Crystal; Symmetry; System; Functional; Magnetic moment [μB/atom]
Cu2MoBr6; R-3, #148; biaxially strained by +2.4% in the (0001) plane, cell otherwise fixed; HSE06+D3(BJ); 0.22